DFT results

Calculations on the point defect $\mathrm{P_{i}}$ in trigonal Co$_{2}$AlSi$_{2}$ (P$\bar{3}$m1) with r2SCAN (remark: with one Al atom pushed out of its site, with the framework broken) yield a binding energy of an extra phosphorus atom to the host lattice of -1.11 eV.
With r2SCAN, we obtain for interstitial P in MnCo2 (P-3m1) a binding energy of an extra phosphorus atom to the host lattice of -1.20 eV, a relaxation volume of one P interstitial of 18.1 Å³ and a difference in total cell magnetic moment (with minus without one interstitial P atom) of 0.27 μB.
Calculations on the point defect $\mathrm{P_{i}}$ in monoclinic Ba$_{6}$La$_{2}$Fe$_{4}$O$_{15}$ (Cc) with r²SCAN+U (remark: with the framework broken) yield a binding energy of an extra phosphorus atom to the host lattice of -1.51 eV.
Calculations on the point defect $\mathrm{P_{i}}$ in rhombohedral BaNi$_{12}$B$_{6}$ (R$\bar{3}$m) with r2SCAN (remark: with one B atom pushed out of its site, with the framework broken) yield a binding energy of an extra phosphorus atom to the host lattice of -0.11 eV.
With r2SCAN, we obtain for the point defect $\mathrm{P_{i}}$ in triclinic AlGe (P$\bar{1}$) a binding energy of an extra phosphorus atom to the host lattice of -1.25 eV, a relaxation volume of one P interstitial of 14.2 Å³ and a difference in total cell magnetic moment (with minus without one interstitial P atom) of 0.00 μB.
With r2SCAN, we obtain for the point defect $\mathrm{P_{i}}$ in tetragonal V$_{5}$Si$_{3}$ (I4/mcm) a binding energy of an extra phosphorus atom to the host lattice of -1.60 eV, a relaxation volume of one P interstitial of 14.9 Å³ and a difference in total cell magnetic moment (with minus without one interstitial P atom) of 0.00 μB.
With r2SCAN, we obtain for the point defect $\mathrm{P_{i}}$ in rock-salt InP (Fm$\bar{3}$m) (remark: sensitive to the k-mesh) a binding energy of an extra phosphorus atom to the host lattice of -0.27 eV.
With r2SCAN, we obtain for the point defect $\mathrm{P_{i}}$ in rhombohedral Co$_{3}$Ni$_{2}$ (R$\bar{3}$m) a binding energy of an extra phosphorus atom to the host lattice of -1.36 eV, a relaxation volume of one P interstitial of 18.2 Å³ and a difference in total cell magnetic moment (with minus without one interstitial P atom) of -1.61 μB.